Simulation summary

r²SCAN+rVV10 predicts that MgCd(BF4)F3 (P-3, No. 147) has a ΔHf of -3.13 eV per atom. r²SCAN+rVV10 gives copper(II) gallate (CuGa2O4) (I41/amd, No. 141) a bulk modulus B of 190 GPa. r²SCAN+U predicts that Ni3O3(OH) (C2/m) has a ΔHf of -1.07 eV per atom. r²SCAN with spin-orbit coupling predicts that PaSe2Cl (P21/m) has a spin splitting at the top of the valence band with the r2SCAN meta-GGA of 0.000 meV, a r2SCAN Rashba coefficient αR at the valence band maximum of 0.00 eV Å, a CBM spin splitting (r2SCAN) of 0.000 meV, a Rashba coupling strength αR at the bottom of the conduction band in r2SCAN of 0.00 eV Å and a r2SCAN VBM valley splitting of 0.000 meV. r²SCAN predicts that NaLi2BN2 (Pnnm, No. 58) has a net magnetic moment μ of 0.00 Bohr magnetons per atom. r²SCAN gives Sr4CuO5 (Cmcm) a volumetric mass density of 5.10 g/cm3, a ΔE vs. competing phases of 29 meV atom⁻¹ and an atomization energy per atom of 5.08 eV per atom. r²SCAN gives PdZn intermetallic (P213, No. 198) (NSP calculation) a bulk modulus B of 148 GPa. r²SCAN gives Gd2CBr (P63/mmc, No. 194) a site magnetic moment (max.) of 7.05 Bohr magnetons, a saturation magnetization of 1.99 T, an absolute value of the spin polarization at EF of 30 % and a ferromagnetic stabilization energy relative to the lowest competing magnetic order of 10 meV per magnetic atom.